{"compound": "trigonal Ga₂B₂As₃Sb", "space_group": "#156", "method": "TM", "mean density of states in a window of roughly ±0.2 eV centred on EF [states/eV per atom]": 0.172}
{"compound": "monoclinic Ru₃Pt₂Ag", "space_group": "#8", "system": "+0.5% biaxial strain in the (001) plane", "method": "MS0", "mean density of states in a window of roughly ±0.2 eV centred on EF [states/eV per atom]": 1.077}
{"compound": "cubic Nb₆GaGe", "space_group": "#200", "method": "AM05", "mean density of states in a window of roughly ±0.2 eV centred on EF [states/eV per atom]": 1.435}
{"compound": "CoAg", "space_group": "R-3m", "system": "+1.6% biaxial strain in the (0001) plane, other dimensions held", "method": "r2SCAN-L", "mean density of states in a window of roughly ±0.2 eV centred on EF [states/eV per atom]": 0.659, "Fermi velocity averaged over the Fermi surface [10⁵ m/s]": 4.666, "electron spin polarization in an energy window around EF [%]": -57.59, "largest on-site spin moment [Bohr magnetons]": 1.862}
{"compound": "tetragonal Ca₅Au₄Mg", "space_group": "#123", "method": "MS-B86bl", "mean density of states in a window of roughly ±0.2 eV centred on EF [states/eV per atom]": 0.652}
{"compound": "hexagonal Mo₄GaPbC₂", "space_group": "#187", "method": "PBEsol", "mean density of states in a window of roughly ±0.2 eV centred on EF [states/eV per atom]": 0.615}
{"compound": "tetragonal Ta₂Se", "space_group": "#129", "method": "BEEF-vdW", "mean density of states in a window of roughly ±0.2 eV centred on EF [states/eV per atom]": 0.717}
{"compound": "tetragonal Ba₂TiRuO₆", "space_group": "#123", "method": "WC", "mean density of states in a window of roughly ±0.2 eV centred on EF [states/eV per atom]": 0.415}
{"compound": "Mn6SiGeC2", "space_group": "I-42m", "system": "+3% biaxial strain in the (001) plane, other dimensions held", "method": "r2SCAN+rVV10", "mean density of states in a window of roughly ±0.2 eV centred on EF [states/eV per atom]": 0.442, "electron spin polarization in an energy window around EF [%]": -4.47, "largest on-site spin moment [Bohr magnetons]": 3.225, "E_strained − E_unstrained [meV/atom]": 26.48, "average in-plane stress (σxx + σyy)/2 (tensile > 0) [GPa]": 11.13}
{"compound": "orthorhombic RuCoPtPd", "space_group": "#47", "system": "on the lattice of FeCoPtPd", "method": "LDA", "mean density of states in a window of roughly ±0.2 eV centred on EF [states/eV per atom]": 1.560, "Fermi velocity averaged over the Fermi surface [10⁵ m/s]": 3.101, "electron spin polarization in an energy window around EF [%]": -12.00, "largest on-site spin moment [Bohr magnetons]": 1.170}
{"compound": "tetragonal Ba₂Mg₄GaSn₃", "space_group": "#115", "system": "+1% uniaxial strain along [001]", "method": "v2-sregTM", "mean density of states in a window of roughly ±0.2 eV centred on EF [states/eV per atom]": 0.375}
{"compound": "cubic LiMgPtPb", "space_group": "#216", "method": "PBEsol", "mean density of states in a window of roughly ±0.2 eV centred on EF [states/eV per atom]": 0.265, "Fermi velocity averaged over the Fermi surface [10⁵ m/s]": 9.633, "G_VRH [GPa]": 30.87, "Young's modulus (Voigt–Reuss–Hill average) [GPa]": 82.21, "C11 [GPa]": 99.62, "C12 [GPa]": 72.28}
{"compound": "Ti3AuIn2", "space_group": "P4/mmm", "system": "-3% biaxial strain in the (001) plane", "method": "r²SCAN", "mean density of states in a window of roughly ±0.2 eV centred on EF [states/eV per atom]": 0.898, "average in-plane stress (σxx + σyy)/2 (tensile > 0) [GPa]": -4.744}
{"compound": "orthorhombic HfZr₅GaSb₂", "space_group": "#38", "system": "-3% biaxial strain in the (001) plane", "method": "HISS+SOC", "mean density of states in a window of roughly ±0.2 eV centred on EF [states/eV per atom]": 0.261}
{"compound": "trigonal Fe₇Mn₃", "space_group": "#156", "system": "+6.75% shear strain between [0001] and [11-20]", "method": "SOGGA", "mean density of states in a window of roughly ±0.2 eV centred on EF [states/eV per atom]": 1.269}
{"compound": "AuSi4As2", "space_group": "C2/m", "method": "PBEsol", "mean density of states in a window of roughly ±0.2 eV centred on EF [states/eV per atom]": 0.285}
{"compound": "Co4CuAl5", "space_group": "P4/mmm", "method": "HSE06", "mean density of states in a window of roughly ±0.2 eV centred on EF [states/eV per atom]": 0.223}
{"compound": "tetragonal Pb₄HgS₄Te", "space_group": "#87", "method": "r²SCAN", "mean density of states in a window of roughly ±0.2 eV centred on EF [states/eV per atom]": 0.132}
{"compound": "LaSc2Si4", "space_group": "Immm", "system": "-0.5% biaxial strain in the (001) plane", "method": "SG4", "mean density of states in a window of roughly ±0.2 eV centred on EF [states/eV per atom]": 0.424, "E_strained − E_unstrained [meV/atom]": 0.741, "average in-plane stress (σxx + σyy)/2 (tensile > 0) [GPa]": -1.189}
{"compound": "trigonal TaTi₂Se₄Te₂", "space_group": "#156", "system": "+2% biaxial strain in the (0001) plane, other dimensions held", "method": "LDA", "remark": "doubtful: the average over energy may be far from the value at the Fermi level itself, and can even change the other way", "mean density of states in a window of roughly ±0.2 eV centred on EF [states/eV per atom]": 0.921}
{"compound": "CoNi5Si3", "space_group": "I-4m2", "system": "on the lattice of CoPt5Si3", "method": "PBEsol", "mean density of states in a window of roughly ±0.2 eV centred on EF [states/eV per atom]": 0.612, "G_VRH [GPa]": 33.07, "Young's modulus (Voigt–Reuss–Hill average) [GPa]": 84.93, "C11 [GPa]": 118.6, "C12 [GPa]": 31.26, "C13 [GPa]": 48.33}
{"compound": "CaCo5", "space_group": "P6/mmm", "system": "+2.4% shear strain between [11-20] and [1-100]", "method": "PBEsol", "mean density of states in a window of roughly ±0.2 eV centred on EF [states/eV per atom]": 1.502, "electron spin polarization in an energy window around EF [%]": -81.96, "largest on-site spin moment [Bohr magnetons]": 1.641, "E_strained − E_unstrained [meV/atom]": 1.157, "tangential stress [GPa]": 1.209}
{"compound": "tetragonal Fe₂AgGa₃", "space_group": "#123", "method": "PBEsol", "mean density of states in a window of roughly ±0.2 eV centred on EF [states/eV per atom]": 0.805, "electron spin polarization in an energy window around EF [%]": -57.21, "G_VRH [GPa]": 53.36, "Young's modulus (Voigt–Reuss–Hill average) [GPa]": 142.7, "C11 [GPa]": 236.4, "C12 [GPa]": 111.3}
{"compound": "tetragonal LaPt₂Ge₂", "method": "PBEsol", "mean density of states in a window of roughly ±0.2 eV centred on EF [states/eV per atom]": 0.541}
{"compound": "SrMoFeP2", "space_group": "I-4m2", "method": "MS-PBEl", "mean density of states in a window of roughly ±0.2 eV centred on EF [states/eV per atom]": 0.378, "electron spin polarization in an energy window around EF [%]": -17.56, "largest on-site spin moment [Bohr magnetons]": 2.275}
{"compound": "BeAg2PbS4", "space_group": "I-42m", "method": "PBEsol", "mean density of states in a window of roughly ±0.2 eV centred on EF [states/eV per atom]": 0.392, "G_VRH [GPa]": 17.14, "Young's modulus (Voigt–Reuss–Hill average) [GPa]": 47.32, "C11 [GPa]": 75.97, "C12 [GPa]": 55.46, "C13 [GPa]": 61.13}
{"compound": "hexagonal ScHfN", "space_group": "#187", "system": "at 7.5 GPa", "method": "OFR2", "mean density of states in a window of roughly ±0.2 eV centred on EF [states/eV per atom]": 0.350}
{"compound": "TiSn2S2Te2Se2", "space_group": "C2/m", "method": "PBEsol+SOC", "mean density of states in a window of roughly ±0.2 eV centred on EF [states/eV per atom]": 0.331}
{"compound": "CsRbCd2Bi2", "space_group": "P4mm", "method": "HSE06", "mean density of states in a window of roughly ±0.2 eV centred on EF [states/eV per atom]": 0.054}
{"compound": "orthorhombic Ca₂Al₃Ga₅", "space_group": "#38", "method": "optPBE-vdW", "mean density of states in a window of roughly ±0.2 eV centred on EF [states/eV per atom]": 0.244, "energy relative to the C222 ordering [meV/atom]": 40.47}
{"compound": "TiNb4", "space_group": "C2/m", "method": "vdW-DF-cx", "mean density of states in a window of roughly ±0.2 eV centred on EF [states/eV per atom]": 1.461}
{"compound": "trigonal AuCuIn₂Pb₄", "space_group": "#156", "method": "LDA", "remark": "doubtful", "mean density of states in a window of roughly ±0.2 eV centred on EF [states/eV per atom]": 0.426}